Sc7Ru8Zn16 in P4/mmm by a learned potential, on a structure that the potential relaxed and DFT didn't → MLIP-relaxed volume (no DFT relaxation) 15.22 Å3/atom, energy of formation ΔE_f from a machine-learned interatomic potential at the geometry optimized with that potential rather than DFT -0.316 eV/atom, energy relative to competing phases from a machine-learning potential, on a geometry optimized with the potential but not with DFT 63 meV/atom